HSE06 hybrid DFT gives a Hf_Sc center (12-fold site) in Sc6ZnTe2 (space group No. 189) (1 in 18) a density of states within about 0.4 eV of the Fermi energy of 0.703 states/eV per atom.
HSE06 hybrid DFT predicts that a N_O center (site 2 of 3) in LiLa2MoO6 (space group No. 14) (1 in 24) has a cell length a of 5.582 Å, a length of lattice vector b of 5.780 Å, a c of 9.617 Å and a change in cell volume per atom of 0.691 %.
HSEsol predicts that a Zn_Cd center (site 3 of 4) in MgCd4S2Te3 (space group No. 160) (8.33% Zn) has a theoretical largest gap near E_F of 0.778 eV and a theoretical occupied-unoccupied gap of 0.778 eV.
rev-vdW-DF2 predicts that the (101) surface of WRu3Si2 (space group P4/mmm) (11.0 Å film) (remark: doubtful: it includes the strain energy of another functional's geometry) has an E_surf of 3.02 J m⁻².
PBEsol+DMFT predicts that MAX-phase Cr2GaN has a maximum dynamically screened moment of a d shell in the paramagnetic state of 0.801 μ_B and a largest instantaneous d-electron local moment of 2.150 μ_B.
DFT (PBEsol) gives PdAu2In4 (space group P-1) a cell length a of 3.650 Å, a length of lattice vector b of 7.160 Å, a c of 6.695 Å, a ρ of 10.72 g/cm^3, a mean nearest-neighbour (NN) spacing of 2.736 Å and an In–neighbour distance averaged over the 5 closest atoms of 2.792 Å.
HSE06 hybrid DFT predicts that the (11-20) surface of Ni2AgAl3 (space group P3m1) (4.2 Å film) has a theoretical band gap of 0.00 eV.
HSE06 hybrid DFT predicts that the (010) CsRbTlBi surface (space group No. 44) (9.4 Å film) has a valence band maximum below the vacuum level of 2.34 eV.
HSE06 hybrid DFT gives Zr4PtIn2Ga (space group No. 139) a volume per atom of 20.1 Å^3/atom.
r2SCAN meta-GGA gives YRhAu2 (space group No. 139) a density of states within about 0.4 eV of the Fermi energy of 0.388 states/eV per atom.
rev-vdW-DF2 predicts that Zr3TiSe2Te6 (space group No. 10) has a formation energy per atom of -0.95 eV per atom.
HSEsol predicts that the (101) surface of Pd3Cu2 (space group P4/mmm) (10.8 Å film) has a theoretical band gap of 0.00 eV.
r2SCAN+rVV10 gives the (010) Ca2MgPd2 surface (space group No. 71) (11.7 Å film) (remark: doubtful: it includes the strain energy of another functional's geometry) an E_surf of 1.15 J m⁻².
HSE06 hybrid DFT gives the (111) vacancy-ordered double perovskite rubidium hexachlorozirconate surface (space group No. 225) (11.7 Å film) a mean nearest-neighbour (NN) spacing of 2.700 Å, a slab thickness d between the centres of the outermost atoms of 8.826 Å and a smallest interatomic separation of 2.450 Å.
optPBE-vdW predicts that a neutral V_Te center (site 1 of 3) in Sb3AsTe3 (space group No. 12) (42-atom cell, from the pure elements) (remark: doubtful: it includes the strain energy of another functional's geometry) has an E_f of 1.47 eV.
r2SCAN meta-GGA predicts that Ag substituting for Cu in Cu2InGaS4 (space group I-42m) (12.5% Ag) has a cell length a of 5.450 Å, a c of 10.88 Å, an average bond length at the dopant site (4 nearest neighbors) of 2.492 Å and a change in cell volume per atom of 1.839 %.